Calculated properties

- outward O diffusion at the mixed Si/Ti-terminated (131) surface of C54-TiSi2, with a < b < c, O at 1.4 atoms/nm², initial state the most stable site at most 2.15 Å beneath the surface, final state the most stable surface site: r²SCAN+rVV10 on rescaled rev-vdW-DF2 geometries (remark: not checked against measurements; run without spin, though it may be magnetic) Ea (overall, without ZPE) 0.13 eV
- fluorinated α-Al2O3(0001), with 5.1 terminal F and 5.1 bridging F per nm², etch step *AlF2 + *O + HF(g) + HF(g) → *AlF2-F + *O-H + HF(g) (HF splitting its H-F bond over AlF2 and O, with a second HF as the proton's relay), 1.37 nm² cell: RPBE//r²SCAN+rVV10 (remark: not checked against measurements; a barrierless path may exist; a better way to the gas may need less; a higher saddle may lie on the way; other bonds change too; the molecule first splits at other atoms; the saddle covers only a later part of the step) ΔE_overall (maximum of later-state minus earlier-state energy, incl. desorption) 0.80 eV
- B diffusion toward the bulk at the (111) face of Ni in its ferromagnetic state, boron at 2.1 atoms per nm², moving from its lowest energy minimum at depths up to 2.15 Å to its lowest at depths of 2.15 to 4.3 Å: RPBE on rescaled rev-vdW-DF2 geometries (remark: not checked against measurements) Ea (overall, without ZPE) 1.69 eV
- a-HfF4, ligand transfer F* + Al(CH3)3 → CH3* + AlF(CH3)2, which hands CH3 to a top Hf atom (originally bonded to 6 F), surface unit cell of 1.39 nm²: r²SCAN+rVV10 (remark: this method missed its lab check on barriers; a higher saddle may lie on the way; a lower path may exist; a more strongly bound state lies off this path; one site of one small amorphous model) max_(i<j) (Ej − Ei) along the reaction path, including desorption 1.85 eV
- InF3(01-12), ligand transfer F* + AlH(CH3)2 → H* + AlF(CH3)2, which hands H to a top In atom (originally bonded to 6 F), 1.17 nm² cell: RPBE//r²SCAN+rVV10 (remark: r2SCAN+rVV10 missed its lab check on barriers; no saddle was found; the barrier from the intact adsorbed state is unknown) max_(i<j) (Ej − Ei) along the reaction path, including desorption 0.68 eV
- amorphous SiO2 with 4.1 OH per nm², etch step (*O)2Si(OH)2 + HF(g) + NH3(g) → (*O)SiF(OH)2 + *OH + NH3(g) (HF breaking the Si-O back bond, with NH3 as the proton's relay), at a site where one Si atom starts bonded to O at 1.60, O at 1.63, O at 1.64, O at 1.64 Å, 1.45 nm² cell: ωB97M-V//r²SCAN+rVV10 with a CCSD(T) cluster correction (remark: r2SCAN+rVV10 missed its lab check on barriers; a better way to the gas may need less; a higher saddle may lie on the way; one patch of a glass that a learned potential made; one site of one small amorphous model; the saddle covers only a later part of the step; the surface is metastable, as it has a lower form) max_(i<j) (Ej − Ei) along the reaction path, including desorption 1.05 eV
- outward diffusion of H at the stepped Ru(10-15) surface, the most weakly bound atom of an adsorbed layer of 9.9 H atoms/nm² (10 per cell), with the others left on the surface, from its most stable site up to 2.15 Å deep to that on the surface: RPBE on rescaled rev-vdW-DF2 geometries (remark: not checked against measurements) Ea (overall, without ZPE) 0.33 eV
- outward diffusion of H at the stepped Rh(211) surface, the most weakly bound atom of an adsorbed layer of 15.5 H atoms/nm² (11 per cell), with the others left on the surface, from its most stable site up to 2.15 Å deep to that on the surface: RPBE on rescaled rev-vdW-DF2 geometries (remark: not checked against measurements) Ea (overall, without ZPE) 0.13 eV
- H migration toward the surface in the Ni-terminated δ-Ni2Si(100) slab, b < a < c setting, least strongly bound H of an adlayer of 9.6 nm⁻² (5/cell), others kept on the surface, most stable subsurface site (≤ 2.15 Å deep) → most stable surface site: BEEF-vdW on rescaled rev-vdW-DF2 geometries (remark: not checked against measurements) Ea (overall, without ZPE) 0.32 eV
- β-phase Si3N4(0001) with surface group densities of 6.0 nm⁻² (NH2) and 6.0 nm⁻² (NH), reaction N-H* + HfI4 → N-HfI3* + HI (first ligand exchange), surface cell area 1.50 nm²: rev-vdW-DF2//r²SCAN+rVV10 (remark: r2SCAN+rVV10 missed its lab check on barriers; a lower path may exist; the path ends above the lowest product, and the step's own rise may be far lower) ΔE‡_overall, largest rise from any state to a subsequent one, desorption step included 0.97 eV
- amorphous AlOF, ligand transfer F* + AlCl3 → Cl* + AlFCl2, which hands Cl to a top Al atom (originally bonded to 4 F and 2 O), 1.39 nm² cell: ωB97M-V//r²SCAN+rVV10 (remark: r2SCAN+rVV10 missed its lab check on barriers; a higher saddle may lie on the way; a more strongly bound state lies off this path; one site of one small amorphous model; the saddle covers only part of the step; the saddle may be that of another motion; the starting site has a lower form) max_(i<j) (Ej − Ei) along the reaction path, including desorption 1.83 eV
- inward diffusion of B at the Al/Rh-terminated RhAl(110) surface, 1.3 B atoms/nm², from its most stable site up to 2.15 Å deep to that 2.15 to 4.3 Å deep: BEEF-vdW on rescaled rev-vdW-DF2 geometries (remark: not checked against measurements) Ea (overall, without ZPE) 2.19 eV
- in-diffusion of O at Mo/Si-terminated tetragonal MoSi2(110), oxygen at 1.9 atoms per nm², moving from its lowest energy minimum at depths up to 2.15 Å to its lowest at depths of 2.15 to 4.3 Å: BEEF-vdW on rescaled rev-vdW-DF2 geometries (remark: not checked against measurements; a host atom moved far off its site) Ea (overall, without ZPE) 2.58 eV
- OH-terminated β-Ga2O3(010) with 5.8 terminal OH/nm² plus 5.8 bridging OH/nm², reaction O-H* + O-Ga(OH)2* → (O)2Ga(OH)* + H2O (condensation; following O-H* + GaMe3 → O-GaMe2* + CH4 and then O-GaMe2* + H2O → O-GaMe(OH)* + CH4 and then O-GaMe(OH)* + H2O → O-Ga(OH)2* + CH4; the grafted Ga is bonded to one O and one OH of the surface), surface cell area 1.37 nm²: HSE06-D3(BJ)//r²SCAN+rVV10 (remark: not checked against measurements; a higher saddle may lie on the way; may be largely strain; the path ends above the lowest product, and the step's own rise may be far lower) ΔE‡_overall, largest rise from any state to a subsequent one, desorption step included 1.66 eV
- otherwise clean GaN(11-20), reaction NH3(g) + C2H5* → NH2* + C2H6(g) (exchange with a surface group; the molecule's H atom bonds to the surface group's C atom, and the rest of the molecule stays on the surface) at a surface Ga atom, a neighbouring N bears H, 1.14 nm² cell: ωB97M-V//r²SCAN+rVV10 (remark: not checked against measurements; the barrier may be largely the molecule's release from another site; the path ends above the lowest product, and the step's own rise may be far lower) ΔE‡_overall, largest rise from any state to a subsequent one, desorption step included 2.20 eV
- hydroxylated anatase TiO2(001), with 4.7 terminal OH per nm², etch step *Ti + *OH + HI(g) → *Ti-I + H2O(g) (HI turning OH into H2O), 1.28 nm² cell: rev-vdW-DF2//r²SCAN+rVV10 (remark: not checked against measurements; a barrierless path may exist; a better way to the gas may need less; a higher saddle may lie on the way; the saddle covers only a later part of the step; the saddle may be that of another motion) max_(i<j) (Ej − Ei) along the reaction path, including desorption 1.61 eV
- outward N diffusion at Pt(111), weakest-bound of 5 N adatoms per supercell (10.6 atoms/nm²), from its preferred site 2.15 to 4.3 Å below the surface to its preferred subsurface site in the top 2.15 Å, others still adsorbed: BEEF-vdW on rescaled rev-vdW-DF2 geometries (remark: not checked against measurements) Ea (overall, without ZPE) 1.74 eV
- outward diffusion of C on Si-terminated RhSi (011) (MnP type), axes b < a < c, 1.3 C atoms/nm², from its most stable site up to 2.15 Å deep to that on the surface: BEEF-vdW on rescaled rev-vdW-DF2 geometries (remark: not checked against measurements; a lower route may have been missed) Ea (overall, without ZPE) 0.53 eV
- AlN(10-10), with one OH on each top Al and one H on each top N, etch step *Al + *NH + HCl(g) + H2O(g) → *Al-Cl + *NH-H + H2O(g) (HCl splitting its H-Cl bond over Al and NH, with H2O as the proton's relay), 0.93 nm² cell: r²SCAN+rVV10 (remark: not checked against measurements; a better way to the gas may need less; a higher saddle may lie on the way; a lower path may exist; the saddle covers only a later part of the step; the surface is metastable, as it has a lower form) ΔE_overall (maximum of later-state minus earlier-state energy, incl. desorption) 2.68 eV
- B diffusion into the Cu(100) surface, 1.7 B atoms per nm², from the lowest-energy adsorption site to the lowest-energy subsurface site at depth ≤ 2.15 Å: BEEF-vdW on rescaled rev-vdW-DF2 geometries (remark: not checked against measurements) Ea (overall, without ZPE) 0.45 eV
- outward diffusion of C at the Si-terminated ZrSi2(021) surface, axes c < a < b, 1.6 C atoms/nm², from its most stable site 2.58 to 5.16 Å deep to that up to 2.58 Å deep: RPBE on rescaled rev-vdW-DF2 geometries (remark: not checked against measurements) Ea (overall, without ZPE) 0.84 eV
- surface-fluorinated bixbyite-type In2O3(111) with 3.4 F atoms/nm² in bridging positions, etch step *InF2 + *O + HF(g) + H2O(g) → *InF2-F + *O-H + H2O(g) (HF splitting its H-F bond over InF2 and O, with H2O as the proton's relay), 1.78 nm² supercell: rev-vdW-DF2//r²SCAN+rVV10 (remark: not checked against measurements; no saddle was found; the barrier from the intact adsorbed state is unknown) ΔE_overall (maximum of later-state minus earlier-state energy, incl. desorption) 0.58 eV
- outward H diffusion at PtSi(011) (Si-terminated), b < a < c setting, least strongly bound atom of a 10.1 nm⁻² H adlayer (8/cell), the rest staying adsorbed, lowest-energy site 2.37–4.73 Å deep → lowest-energy site ≤ 2.37 Å deep: r²SCAN+rVV10 on rescaled rev-vdW-DF2 geometries (remark: not checked against measurements) Ea (overall, without ZPE) 0.26 eV
- TiN(111), with a full layer of NH in the places of the next N, reaction N-H* + ZrCp(NMe2)3 → N-Zr(C5H5)(NMe2)2* + HNMe2 (first ligand exchange), 0.93 nm² cell: r²SCAN+rVV10 (remark: this method missed its lab check on barriers; a lower path may exist; crowded by its periodic images; includes a rearrangement after desorption) ΔE‡_overall, largest rise from any state to a subsequent one, desorption step included 1.47 eV
- inward migration of oxygen at the Al/Ru-terminated (110) surface of RuAl, O overlayer of areal density 5.3 nm⁻² (4 atoms per cell), most weakly held atom penetrating from its optimal site no more than 2.15 Å beneath the surface to its optimal site 2.15 to 4.3 Å beneath it, remainder left adsorbed: RPBE on rescaled rev-vdW-DF2 geometries (remark: not checked against measurements) Ea (overall, without ZPE) 1.61 eV